Calculated properties

When a free-standing (111) film of 6 cation layers cut from monoclinic (P21/c) HfO2 (bare, doped with 1 Al for Hf and 1 interstitial H per 49 Å² cell, dopants in the outermost cation layer) is calculated with PBEsol on r2SCAN+rVV10 geometries (remark: not checked against measurements), the solution energy (taking up corundum and H2O and giving off monoclinic HfO2) is 0.002 eV per Al and the change on doping in the vacuum-level step (face near the dopants minus far face) is -0.53 eV.
We ran one-shot HSE06 on r2SCAN+rVV10 orbitals and geometries on the 6-cation-layer unsupported (101) slab of anatase TiO₂ (space group I41/amd) (2x1 cell, bare film, Al-doped at 1 Ti sites with 1 interstitial H, cell area 39 Å², dopants in the central layers) (remark: not checked against measurements) and found that its solution energy (taking up corundum and H2O and giving off rutile TiO2) is 0.296 eV per Al.
We ran r2SCAN+rVV10 on a freestanding (101)-oriented tetragonal ZrO₂ (P42/nmc) thin film with a thickness of 6 cation layers (a × b × c = 3.6 × 3.6 × 5.2 Å for indexing, 2 H₂O on each face, 2 Al_Zr and 1 V_O in a 45 Å² surface cell, dopants in the central cation layers) (remark: not checked against measurements; the doped film is only metastable) and found that its solution energy (taking up corundum and giving off monoclinic ZrO2) is 1.281 eV per Al.
We ran r2SCAN on r2SCAN+rVV10 geometries on a free-standing (110) film of 6 cation layers cut from rutile (P42/mnm) SnO2 (2×1 cell, bare, doped with 2 Al for Sn and 1 O vacancy per 43 Å² cell, dopants in the outermost cation layer) (remark: not checked against measurements) and found that its solution energy (taking up corundum and giving off rutile SnO2) is 0.770 eV per Al and its change on doping in the vacuum-level step (face near the dopants minus far face) is 0.05 eV.